First-principles data

Crystal; Space group; Method; Cell volume per atom [Å³ per atom]
As1 Li2 O1 Y1; P4/mmm; r2SCAN; 15.3
Cl9 Mg2 Mn1 Tl3; P-3m1; r2SCAN+U+rVV10; 24.4